Crystal, Symmetry, Functional, Formation energy [eV per atom]
Lu15AgBi16O48, "P1, No. 1", r2SCANh, -2.39
Cd4TiO2F8, "P4/nmm, No. 129", HSE06+D3, -2.42
ordered Sc0.5In0.5N, "R-3m, No. 166", DFT-r2SCAN, -1.02
LuUO4, "R-3m, No. 166", DFT-r2SCAN, -3.74
La2PdGe, "P21/m, No. 11", DFT-r2SCAN, -0.89
Tl2ZrO3, "Cmcm, No. 63", DFT-r2SCAN, -2.16
ZrReN3, "Cmcm, No. 63", DFT-r2SCAN, -0.80
W18O53(O2), "P-1, No. 2", DFT-r2SCAN, -2.25
Gd2Te2Se, "R-3m, No. 166", DFT-r2SCAN, -1.72
Mg11Ga18S36, P1, DFT-HSE06, -1.03
HgAl2F6, "Fd-3m, No. 227", DFT-r2SCAN, -3.36
Sr8Bi2Te5, I4/mmm, r2SCAN+rVV10, -1.61